- HfZr₂GeO₈ (I4̄, no. 82): vdW-DF2 energy of mixing from ZrGeO4 and ZrHfO4 in the I41/a structure -16.28 meV/atom